First-principles data

Calculations on CH adsorbed on Ir(111) with an C precoverage of 3.9 nm⁻² (in-plane cell area 1.03 nm²) with rev-vdW-DF2 (remark: the search may have missed a lower arrangement of the layer) yield a shortest bond from adsorbate C to surface Ir of 2.01 Å and a C-H bond length within the adsorbate of 1.10 Å.